Simulation summary

TiCo2Pd (P4/mmm) was studied in r2SCAN, where its colour CIELAB (L*) equals 84, its colour CIELAB (a*) equals -3, its colour CIELAB (b*) equals -2 and its colour CIELAB (C*) equals 3.
Within r2SCAN, La2Pd3AuSn2 (P3m1, trigonal) is found to have a colour CIELAB (L*) of 68, a colour CIELAB (a*) of -2, a colour CIELAB (b*) of 1 and a colour CIELAB (C*) of 2.
CsLuCuSe3 (P2_1/m, monoclinic) was studied in r2SCAN+rVV10, where its resistivity times mean free path along worst axis equals 203 ×10⁻¹⁶ Ω m².
TiMo3B4 (Amm2) was studied in r2SCAN (remark: metallic, and in good metals electrons carry most of the heat), where its bulk over shear modulus equals 1.44, its longitudinal sound speed equals 8.68 km/s, its transverse sound speed equals 5.21 km/s, its mean sound speed equals 5.76 km/s, its Debye temperature equals 790 K and its minimum lattice thermal conductivity equals 2.3 W/(m K).
C6H3OP (Pnma, orthorhombic) was studied in r2SCAN+rVV10, where its shear modulus equals 5.6 GPa, its Young's modulus equals 14.5 GPa, its Poisson ratio equals 0.28, its density equals 1.37 g/cm³, its hydrostatic bulk modulus equals 10.8 GPa and its universal anisotropy index equals 2.4.
Within r2SCAN, Y2RhCu (P2_1/m, monoclinic) is found to have an elastic constant (C44) of 24.8 GPa, an elastic constant (C55) of 27.9 GPa, an elastic constant (C66) of 38.5 GPa, an elastic constant (C15) of 0.9 GPa, an elastic constant (C25) of 0.8 GPa and an elastic constant (C35) of 5.0 GPa.
Within r2SCAN, CaY4Au5 (P4/mmm, tetragonal) is found to have a nearest neighbours (Y–Au) of 3.03 Å and a nearest neighbours (Ca–Au) of 3.21 Å.
Within r2SCAN+rVV10, K3PuP2S8 (P21/c) is found to have a hole mass (along a) of 6.9 m_e.
Within r2SCAN+rVV10, BiIn2GaS6 (P2_1/m, monoclinic) is found to have a field gradient Vzz (Bi) of -22.7 ×10²¹ V/m², a field gradient's asymmetry (Bi) of 0.75, a quadrupole coupling size (Bi) of 232 MHz, a highest NQR line (Bi) of 36.8 MHz, a field gradient Vzz (Ga) of 3.64 ×10²¹ V/m² and a field gradient's asymmetry (Ga) of 0.73.
Ba2Sr2Zn3Si5 (P-6m2, hexagonal) was studied in r2SCAN, where its plasma frequency equals 3.18 eV, its rms Fermi velocity equals 6.04 ×10⁵ m/s, its resistivity times mean free path equals 32.0 ×10⁻¹⁶ Ω m², its lowest plasma frequency equals 0.12 eV, its highest plasma frequency equals 3.90 eV and its resistivity times mean free path along best axis equals 21.3 ×10⁻¹⁶ Ω m².
Within r2SCAN, FeNi2Zn (I4/mmm, tetragonal) is found to have a site moments (Fe) of 3.11 μB, a site moments (Ni) of 0.64 μB and a site moments (Zn) of -0.04 μB.
Within r2SCAN+rVV10, Ba8IrZn2 (C2/m, monoclinic) is found to have a bulk modulus of 11 GPa.